## single Cl adatom on 4% biaxially tensile-strained freestanding monolayer 2H-MoS2
r2SCAN+rVV10 with spin–orbit coupling results
remark: such values missed their lab check
ε(+/0) − E_v: 0.12 eV
E_c − ε(+/0): 0.75 eV
ε(+1/0) vs. vacuum: -5.78 eV
ε(0/−) − E_v: 0.87 eV
E_c − ε(0/−): 0.01 eV
ε(0/-1) vs. vacuum: -5.03 eV

## 6-layer stack of BN in Ab Bc Ab Ca Ab Bc stacking, stacking written from the bottom layer up, anion sites capitalized
rev-vdW-DF2 with spin-orbit coupling results
remark: not checked against measurements
theoretical band gap: 4.16 eV

## SiH2I2* → SiH2I* + I* on the Si-terminated tetragonal MoSi2(112) surface with 4.0 N(CH3)2/nm² preadsorbed, slab area 1.24 × 10⁻¹⁴ cm² per cell
rev-vdW-DF2 results
remark: this method missed its lab check on clean surfaces' barriers; the barrier may be too high, as the path starts above the reactants' lowest state; the surface itself rearranges; the layer rearranges into a higher form than its reference, and a lower one may exist; DFT didn't follow the whole path
activation barrier relative to the adsorbed reactant: 1.42 eV
E_a of the reverse step, with the products adsorbed apart as the reference: 2.18 eV
TS energy vs. gas-phase reactant: 1.01 eV
change in apparent activation energy relative to the clean surface, both measured from the gas phase: 1.47 eV

## In-Zn-O in the amorphous phase (In:Zn at. ratio 1:2), O atom (neighbours Zn at 1.92 Å (which has 4 O), In at 2.08 Å (4 O), In at 2.15 Å (5 O), Zn at 2.19 Å (5 O); 3.19 Å from the defect) at interstitial H (charge -1; as H on metal; nearest metals In at 1.8 Å, Zn at 1.9 Å, Zn at 2.1 Å, In at 2.9 Å and In at 2.9 Å)
HSE06 ΔSCF on r2SCAN geometries results
remark: not checked against measurements; a learned potential made the glass; usually not the lowest form at this charge; without the cell's charged background, about 0.2 eV higher per unit of positive charge
core-electron binding energy shift ΔCEBE of O 1s from the O mean in the defect-free film: 0.00 eV